Hg3SSe2 in P3m1 was studied in DFT-PBEsol, where its average volume per atom equals 27.8 Å³ per atom.

Within HSE06+D3, C12H18Cd2Cl4N6Te2 in P-1 is found to have a computed band-gap energy of 2.82 eV.

Cu2 Sn2 Y1 in No. 129 (+1% biaxial strain in the (001) plane) was studied in DFT-PBEsol, where its computed band-gap energy equals 0.00 eV.

CuVF6 in R-3 was studied in DFT-r2SCAN, where its bulk modulus B0 equals 36 GPa.